Simulation summary

Task: estimate the r²SCAN+rVV10 with HSE06 band edges result for NaCl(110) on top of SiC(110) [F-43m], fit 2.
Answer: barrier height for holes going from NaCl to SiC -3.10 eV and barrier height for electrons going from SiC to NaCl 1.36 eV

Q: What does r²SCAN+rVV10 with HSE06 band edges give for Pm-3m RbCaF3(100) on P-3m1 Ho2O2Se(0001) (remark: 4f levels left out)?
A: The barrier height for holes going from RbCaF3 to Ho2O2Se is -5.24 eV and the barrier height for electrons going from Ho2O2Se to RbCaF3 is 0.512 eV.

Q: What does r²SCAN+rVV10 with HSE06 band edges give for CaF2(111) on top of La3TaO7(110)?
A: The barrier height for holes going from CaF2 to La3TaO7 is -3.56 eV and the barrier height for electrons going from La3TaO7 to CaF2 is 1.01 eV.

Q: What does r²SCAN+rVV10 with HSE06 band edges give for YAlO3(001) on top of KLaO2(10-14)?
A: The barrier height for holes going from YAlO3 to KLaO2 is -0.891 eV and the barrier height for electrons going from KLaO2 to YAlO3 is 1.33 eV.

Task: estimate the r²SCAN+rVV10 with HSE06 band edges result for NdOCl(001) on top of tetragonal ZrO2(001) (remark: 4f levels left out).
Answer: barrier height for holes going from NdOCl to ZrO2 0.618 eV and barrier height for electrons going from ZrO2 to NdOCl 0.865 eV

Task: estimate the r²SCAN+rVV10 with HSE06 band edges result for PbTe(100) on top of CdO(100).
Answer: barrier height for holes going from PbTe to CdO 1.28 eV and barrier height for electrons going from CdO to PbTe 0.790 eV

Q: What does r²SCAN+rVV10 with HSE06 band edges give for cubic PbTiO3(100) on top of SrWO4(001)?
A: The barrier height for holes going from PbTiO3 to SrWO4 is 2.69 eV and the barrier height for electrons going from SrWO4 to PbTiO3 is -0.552 eV.

Task: estimate the r²SCAN+rVV10 with HSE06 band edges result for SiO2(001) [P41212] on top of HfO2(001) [Pbca].
Answer: barrier height for holes going from SiO2 to HfO2 -0.182 eV and barrier height for electrons going from HfO2 to SiO2 1.36 eV

Task: estimate the r²SCAN+rVV10 with HSE06 band edges result for Pnnm CaCl2(010) on Pnma SnSe(100), fit 2.
Answer: barrier height for holes going from CaCl2 to SnSe -3.77 eV and barrier height for electrons going from SnSe to CaCl2 2.30 eV

Q: What does r²SCAN+rVV10 with HSE06 band edges give for MgO2H2(0001) on top of MgF2(101)?
A: The barrier height for holes going from MgO2H2 to MgF2 is 4.49 eV and the barrier height for electrons going from MgF2 to MgO2H2 is 1.40 eV.

Task: estimate the r²SCAN+rVV10 with HSE06 band edges result for SnS(100) on top of hexagonal CdS(10-10).
Answer: barrier height for holes going from SnS to CdS 1.08 eV and barrier height for electrons going from CdS to SnS 0.113 eV
Experimentally, the interface of SnS with CdS has a valence band offset of 1.34 eV (SnS's edge is the higher, film, electrodeposited SnS on chemical bath CdS, XPS) and a conduction band offset of 0.24 eV (SnS's edge is the higher, film, electrodeposited SnS; from valence offset and gaps, XPS).

Q: What does r²SCAN+rVV10 with HSE06 band edges give for SrHfO3(010) on top of tetragonal PbTiO3(100)?
A: The barrier height for holes going from SrHfO3 to PbTiO3 is -1.22 eV and the barrier height for electrons going from PbTiO3 to SrHfO3 is 1.66 eV.

Q: What does r²SCAN+rVV10 with HSE06 band edges give for AlSb(110) on top of BaCu2Se2(001)?
A: The barrier height for holes going from AlSb to BaCu2Se2 is 0.174 eV and the barrier height for electrons going from BaCu2Se2 to AlSb is 0.0388 eV.

Task: estimate the r²SCAN+rVV10 with HSE06 band edges result for I4/mmm Ba4As2O(110) on P-62m CaAgAs(10-10).
Answer: barrier height for holes going from Ba4As2O to CaAgAs -0.734 eV

Task: estimate the r²SCAN+rVV10 with HSE06 band edges result for CaZrO3(010) on top of Y2MoO6(100).
Answer: barrier height for holes going from CaZrO3 to Y2MoO6 -0.625 eV and barrier height for electrons going from Y2MoO6 to CaZrO3 1.68 eV

Task: estimate the r²SCAN+rVV10 with HSE06 band edges result for CuGaS2(110) on top of BeSe(110).
Answer: barrier height for holes going from CuGaS2 to BeSe 0.403 eV and barrier height for electrons going from BeSe to CuGaS2 -0.749 eV